r2SCAN+rVV10 run on an NbOI2-type monolayer of NbOClBr (Cl and Br on alternate bridges, with the metals paired across Cl), lowest form kept from a search in a 1×2 cell, on the polar form's lattice, space group Pm (remark: not checked against measurements; only roughly relaxed, and may have returned to the polar or another known form) finished: energy relative to the polar form = 4 meV per 8-atom cell, magnitude of the electrostatic potential step across it = 0.00 V, thickness between its outer atomic planes = 3.91 Å
r2SCAN+rVV10 run on single layer of NbOI₂-type TiOF₂, in a form with the cell's two metals shifted opposite ways, on its own relaxed lattice (remark: not checked against measurements; the polar form is unstable) finished: energy relative to the polar form = -46.69 meV per 8-atom cell
r2SCAN+rVV10 run on an NbOI2-type monolayer of NbOBr2, at +2% strain along the halogen-bridged axis with the other axis held, in a form with no polar shift, on the polar form's lattice (remark: not checked against measurements) finished: energy relative to the polar form = 27.30 meV per 8-atom cell